Simulation summary

Q: What does DFT (r2SCAN) give for K3H2 (P-3m1)?
A: The ρ is 1.27 g/cc, the E$_{coh}$ is 1.63 eV/atom and the DOS at the Fermi level is 0.159 per eV per atom.

Task: estimate the r²SCAN+rVV10 result for Li$_{5}$MgVNiAs$_{4}$ (I222).
Answer: ρ 3.79 g/cc and E$_{coh}$ 3.33 eV/atom

Task: estimate the DFT (r2SCAN) result for Na$_{3}$LuAt$_{6}$ (C2/m).
Answer: ρ 5.98 g/cc and decomposition energy ΔE$_{d}$ (compound minus competing phases) 11 meV atom⁻¹

Q: What does DFT (r2SCAN) give for half-Heusler MgAgAs?
A: The ρ is 5.56 g/cc, the decomposition energy ΔE$_{d}$ (compound minus competing phases) is 57 meV atom⁻¹, the E$_{coh}$ is 2.87 eV/atom and the DOS at the Fermi level is 0.00 per eV per atom.

Q: What does r²SCAN+U give for TiTaO4 (C2)?
A: The ρ is 7.09 g/cc.

Task: estimate the DFT (r2SCAN) result for Na$_{2}$SnBrCl$_{3}$ (Imm2).
Answer: ρ 2.98 g/cc, decomposition energy ΔE$_{d}$ (compound minus competing phases) 42 meV atom⁻¹ and E$_{coh}$ 3.10 eV/atom

Task: estimate the DFT (PBEsol) result for NaCaN$_{4}$ (P4/mmm).
Answer: ρ 2.46 g/cc, decomposition energy ΔE$_{d}$ (compound minus competing phases) 143 meV atom⁻¹ and DOS at the Fermi level 0.57 per eV per atom

Task: estimate the DFT (r2SCAN) result for CsAlSi$_{16}$ (Fd$\bar{3}$m).
Answer: ρ 2.50 g/cc, decomposition energy ΔE$_{d}$ (compound minus competing phases) 26 meV atom⁻¹ and E$_{coh}$ 4.38 eV/atom

Q: What does DFT (r2SCAN) give for RbAgIn$_{2}$Te$_{4}$ (C2/c)?
A: The ρ is 5.11 g/cc, the decomposition energy ΔE$_{d}$ (compound minus competing phases) is -2 meV atom⁻¹ and the E$_{coh}$ is 2.83 eV/atom.

Experiment gives Ba(IO3)2 (C2/c) a density of 5.23 g/cm³ (293 K).
Task: estimate the r²SCAN+rVV10 result for Ba(IO3)2 (C2).
Answer: ρ 4.79 g/cc, decomposition energy ΔE$_{d}$ (compound minus competing phases) 107 meV atom⁻¹ and E$_{coh}$ 3.56 eV/atom

Q: What does optB86b-vdW give for Ge$_{4}$SeS$_{7}$ (Cc)?
A: The ρ is 3.26 g/cc.

Task: estimate the DFT (r2SCAN) result for Co3Cu (Pm-3m).
Answer: ρ 9.05 g/cc, decomposition energy ΔE$_{d}$ (compound minus competing phases) 91 meV atom⁻¹, E$_{coh}$ 4.43 eV/atom and DOS at the Fermi level 0.75 per eV per atom

Task: estimate the revTPSS result for Zr$_{2}$Ru$_{3}$SiTe (R3m).
Answer: ρ 8.89 g/cc

Experiment gives ScAlO3 (perovskite, Pnma) a density of 4.28 g/cm³.
Q: What does DFT (r2SCAN) give for ScAlO$_{3}$ (P6$_{3}$/mmc)?
A: The ρ is 3.85 g/cc, the decomposition energy ΔE$_{d}$ (compound minus competing phases) is 24 meV atom⁻¹ and the E$_{coh}$ is 6.79 eV/atom.

Task: estimate the DFT (r2SCAN) result for CaDyLuTa2WN6 (C2221).
Answer: ρ 12.01 g/cc and decomposition energy ΔE$_{d}$ (compound minus competing phases) 33 meV atom⁻¹

Q: What does DFT (r2SCAN) give for Ti$_{4}$VB$_{4}$C$_{3}$ (P$\bar{3}$m1)?
A: The ρ is 4.87 g/cc, the decomposition energy ΔE$_{d}$ (compound minus competing phases) is 31 meV atom⁻¹, the E$_{coh}$ is 6.87 eV/atom and the DOS at the Fermi level is 0.25 per eV per atom.

Q: What does hybrid DFT (HSE06) give for PrTaO$_{4}$ (C2/c)?
A: The ρ is 7.91 g/cc and the decomposition energy ΔE$_{d}$ (compound minus competing phases) is -58 meV atom⁻¹.

Task: estimate the DFT (r2SCAN) result for Ba3IrN3 (P63/m).
Answer: ρ 6.72 g/cc, decomposition energy ΔE$_{d}$ (compound minus competing phases) 52 meV atom⁻¹, E$_{coh}$ 4.56 eV/atom and DOS at the Fermi level 0.30 per eV per atom

Task: estimate the r²SCAN+rVV10 result for Hg2GeTe4 (I-4).
Answer: ρ 7.17 g/cc, decomposition energy ΔE$_{d}$ (compound minus competing phases) -17 meV atom⁻¹ and E$_{coh}$ 2.35 eV/atom

As measured, CrN (Fm-3m) has a density of 6.14 g/cm³ (fcc) and a cohesive energy of 5.14 eV per atom (NaCl type).
Q: What does DFT (r2SCAN) give for rock-salt CrN (Fm$\bar{3}$m)?
A: The ρ is 6.17 g/cc, the decomposition energy ΔE$_{d}$ (compound minus competing phases) is -315 meV atom⁻¹ and the E$_{coh}$ is 5.00 eV/atom.

Task: estimate the DFT (r2SCAN) result for Hf3In2P2 (R-3m).
Answer: ρ 9.35 g/cc, decomposition energy ΔE$_{d}$ (compound minus competing phases) 151 meV atom⁻¹, E$_{coh}$ 5.17 eV/atom and DOS at the Fermi level 0.70 per eV per atom

Task: estimate the r²SCAN+U result for K$_{2}$NiO$_{2}$ (I4/mmm).
Answer: ρ 2.85 g/cc and decomposition energy ΔE$_{d}$ (compound minus competing phases) -27 meV atom⁻¹

Task: estimate the DFT (r2SCAN) result for Ho3Fe4Ge4 (Immm).
Answer: ρ 8.74 g/cc, decomposition energy ΔE$_{d}$ (compound minus competing phases) 38 meV atom⁻¹ and DOS at the Fermi level 0.53 per eV per atom

Task: estimate the r²SCAN+rVV10 result for Au2SbAsTe2 (P21).
Answer: ρ 8.58 g/cc, decomposition energy ΔE$_{d}$ (compound minus competing phases) 43 meV atom⁻¹ and E$_{coh}$ 3.13 eV/atom